Computed values

compound, case, functional, remark, electric quadrupole coupling constant C_Q of the O-17 nucleus [MHz], asymmetry parameter of the nuclear quadrupole interaction
amorphous InGaZnO4 of low density (4.75 g/cm³), "O atom (bonded to 3 Ga; 2.81 Å from the defect) at an O vacancy (charge 0; the missing O was bonded to 1 Ga and 2 Zn; nearest metals Ga at 1.5 Å, Zn at 1.7 Å, Zn at 2.8 Å, In at 3.1 Å and Ga at 3.6 Å)", r2SCAN, such values missed their lab check; a learned potential made the glass, 5.36, 0.66